First-principles data

the tetragonal (P42/nmc) phase of ZrO2 doped with Er on 6.25% of cation sites, with 1.56% of the O sites vacant for charge compensation (in-plane lattice fixed to the polar phase's (111) plane at 0% biaxial strain, most stable orientation of this phase, one Zr30Er2O63 special quasirandom structure) was studied in HSE06 on r2SCAN+rVV10 geometries (remark: not checked against measurements; 4f levels left out), where its calculated VBM–CBM gap (counting any defect levels) equals 5.7 eV.
Within HSE06 on r2SCAN+rVV10 geometries, wurtzite-structure Ga0.75Sc0.25N with 4.17% of its cation sites occupied by B (cell relaxed to zero stress, single Ga34Sc12B2N48 SQS, lowest-energy polarization inversion path found with no imposed uniformity, 48 f.u.) is found to have a calculated VBM–CBM gap (at the transition state) of 3.4 eV.
Within DFT-PBEsol, ZrO2, tetragonal, S.G. P42/nmc, 6.25% of cation sites occupied by Sn (relaxed lattice parameters and positions (zero stress), one Zr30Sn2O64 SQS, no configurational averaging) (remark: not checked against measurements) is found to have a calculated VBM–CBM gap (counting any defect levels) of 4.0 eV.
the 180° DW on (31-40) in wurtzite-type AlN (stepped IDB* (a kink each 3½ cells), propagating through movement of those kinks, under +3% c-plane biaxial strain) was studied in r2SCAN+rVV10 (remark: not checked against measurements; small changes of the gap are unreliable), where its calculated VBM–CBM gap (of a single domain, on the supercell's k-mesh) equals 4.3 eV, its calculated VBM–CBM gap (with the walls, on the supercell's k-mesh) equals 4.2 eV, its VBM shift relative to a single domain equals 0.07 eV and its conduction band edge relative to a single domain's equals -0.03 eV.
Ba-substituted m-phase ZrO2 (P21/c) with a Ba cation fraction of 3.12% and a compensating O-vacancy fraction of 1.56% (in-plane lattice fixed to the polar phase's (111) plane at +2% biaxial strain, most stable orientation of this phase, one Zr31BaO63 special quasirandom structure) was studied in HSE06 on r2SCAN+rVV10 geometries (remark: not checked against measurements), where its calculated VBM–CBM gap (counting any defect levels) equals 5.3 eV.
Within HSE06 on r2SCAN+rVV10 geometries, Hf0.5Zr0.5O2 (polar orthorhombic Pca2₁) doped with Ca on 3.12% of the cation sublattice and charge-balanced by vacancies on 1.56% of O sites (Zr16Hf15CaO63 SQS (one configuration), (111) film strained biaxially by -2%, collective polarization reversal, anions crossing the cation planes, Pbcm-mediated) is found to have a calculated VBM–CBM gap (at the transition state) of 4.8 eV.
Within DFT (r2SCAN), w-AlN:B with B at 8.33% of cation sites, located in every other (0001) cation plane (unstrained Al44B4N48 supercell) (remark: the same calculation in HSE06 missed its lab check) is found to have a calculated VBM–CBM gap (counting any defect levels) of 5.0 eV.
vacancy-containing HfO2, antipolar o-phase (Pbca), 3.12% of O lattice sites unoccupied without compensation (unstrained Hf32O62 supercell) was studied in r2SCAN+rVV10 (remark: not checked against measurements), where its calculated VBM–CBM gap (counting any defect levels) equals 1.7 eV.
Within hybrid DFT (HSE06), Sc-substituted m-phase HfO2 (P21/c) with a Sc cation fraction of 6.25% and a compensating O-vacancy fraction of 1.56% (relaxed lattice parameters and positions (zero stress), one Hf30Sc2O63 SQS, no configurational averaging) (remark: not checked against measurements) is found to have a calculated VBM–CBM gap (counting any defect levels) of 5.3 eV.
Within HSE06 on r2SCAN+rVV10 geometries, wurtzite-structure AlN with 16.7% of its cation sites occupied by B ((0001) film, -1% biaxial strain, one Al40B8N48 SQS) (remark: this method missed its lab check) is found to have a calculated VBM–CBM gap (counting any defect levels) of 5.9 eV.
Within HSE06 on r2SCAN+rVV10 geometries, Hf0.5Zr0.5O2 (polar orthorhombic Pca2₁) doped with Al on 6.25% of the cation sublattice and charge-balanced by vacancies on 1.56% of O sites ((001) film, -2% biaxial strain, one Hf15Zr15Al2O63 SQS) (remark: not checked against measurements) is found to have a calculated VBM–CBM gap (counting any defect levels) of 5.3 eV.
monoclinic (P21/c) ZrO2 with Ge on 6.25% of the cation sites (stress-free, one quasi-random Zr30Ge2O64 cell) was studied in DFT (LDA) (remark: not checked against measurements), where its calculated VBM–CBM gap (counting any defect levels) equals 3.4 eV.
Ce-substituted Pca2₁ HfO2, 6.25% of cation sites (Hf30Ce2O64 SQS (one configuration), (111) film strained biaxially by -3%, collective polarization reversal, anions crossing the cation planes, Pbcm-mediated) was studied in HSE06 on r2SCAN+rVV10 geometries, where its calculated VBM–CBM gap (at the transition state) equals 4.0 eV.
tetragonal (P42/nmc) ZrO2 co-doped with La on 6.25% and Ga on 6.25% of the cation sites, with compensating vacancies on 3.12% of the O sites (relaxed lattice parameters and positions (zero stress), one Zr28La2Ga2O62 SQS, no configurational averaging) was studied in DFT (r2SCAN) (remark: not checked against measurements), where its calculated VBM–CBM gap (counting any defect levels) equals 4.4 eV.
the 180° domain wall on (110) in polar orthorhombic (Pca21) HfO2 (with the tetragonal pattern reversed and the polar layers in register) was studied in HSE06 on r2SCAN+rVV10 geometries (remark: not checked against measurements), where its calculated VBM–CBM gap (of a single domain, on the supercell's k-mesh) equals 6.1 eV, its calculated VBM–CBM gap (with the walls, on the supercell's k-mesh) equals 6.1 eV, its VBM shift relative to a single domain equals -0.02 eV and its conduction band edge relative to a single domain's equals -0.05 eV.
Within DFT (LDA), wurtzite GaN with Sc on 50% of the cation sites ((0001) film at +2% biaxial strain, one quasi-random Ga24Sc24N48 cell) (remark: the same calculation in HSE06 missed its lab check) is found to have a calculated VBM–CBM gap (counting any defect levels) of 2.1 eV.